Computed values

Q: What does rev-vdW-DF2 give for Ga$_2$PCl (P3m1, no. 156)?
A: The mean atomic volume is 27 A^3/atom.